First-principles data

DFT-r2SCAN gives the (101) facet of nickel germanide (Ni3Ge) (I4/mmm) (outermost layer Ge, subsurface Ni and, on the other side, outermost layer Ni, subsurface Ni and Ni) an averaged surface energy E_surf of 2.21 J/m2 and a half the trace of the mean surface stress tensor (tensile positive) of 1.8 N/m. DFT-r2SCAN gives the (001) facet of Ba3Pt4Al4 intermetallic (Cmcm) (outermost layer Pt, subsurface 2 Ba and, on the other side, outermost layer Al, subsurface BaPt2Al2) an averaged surface energy E_surf of 0.87 J/m2 and a half the trace of the mean surface stress tensor (tensile positive) of 0.3 N/m. DFT-r2SCAN gives the (100) surface of Sc2Mg2Ag2AuZn (P-4m2) (ending in ScMgAgAu over ScMgAgZn and, on the other side, ending in ScMgAgZn over ScMgAgAu) an averaged surface energy E_surf of 1.18 J/m2 and a half the trace of the mean surface stress tensor (tensile positive) of 0.9 N/m. DFT-r2SCAN predicts that the (001) facet of iron silicide (Fe11Si) (Cmmm) (outermost layer Fe2Si, subsurface 3 Fe and, on the other side, outermost layer 3 Fe, subsurface 3 Fe and 3 Fe) has an averaged surface energy E_surf of 2.27 J/m2 and a half the trace of the mean surface stress tensor (tensile positive) of 1.7 N/m. DFT-r2SCAN gives the (001) facet of platinum rhodium antimonide (Pt2RhSb) (P4/mmm) (outermost layer RhSb, subsurface 2 Pt and, on the other side, outermost layer 2 Pt, subsurface RhSb) an averaged surface energy E_surf of 1.42 J/m2 and a half the trace of the mean surface stress tensor (tensile positive) of 2.7 N/m. DFT-r2SCAN predicts that the (100) facet of half-Heusler yttrium palladium bismuthide (F-43m) (outermost layer YBi, subsurface Pd and, on the other side, outermost layer Pd, subsurface YBi) has an averaged surface energy E_surf of 1.07 J/m2 and a half the trace of the mean surface stress tensor (tensile positive) of 0.7 N/m. DFT-r2SCAN predicts that the (201) surface of CaAlB3O7 (Cmme) (ending in O over 2 B, half a plane of Ca, 2 O and 2 O) has an averaged surface energy E_surf of 1.04 J/m2, a height of occupied surface states above the valence-band maximum (VBM) of 0.29 eV, an offset of the empty surface band minimum below the bulk CBM of 0.80 eV and a half the trace of the mean surface stress tensor (tensile positive) of 1.3 N/m. DFT-r2SCAN predicts that the (001) surface of LuNiSn4 (Cmmm) (ending in Ni2Sn5 over Lu2Sn3 and, on the other side, ending in Lu2Sn3 over Ni2Sn5) has an averaged surface energy E_surf of 0.84 J/m2 and a half the trace of the mean surface stress tensor (tensile positive) of 1.6 N/m.